At the HISS level, a (1 0 0) slab of Fe4Pt4Ni (I4/mmm) (16.1 Å thin film) shows a density of states within about 0.2 eV of the Fermi energy of 0.227 states/eV per atom, a spin polarization P close to the Fermi level of 4.66 % and a largest on-site spin moment of 3.458 μB.
According to v2-sregTM, a (1 0 0) slab of YbCu2Si2 (I4/mmm) (5.9 Å thin film) has a density of states within about 0.2 eV of the Fermi energy of 0.406 states/eV per atom.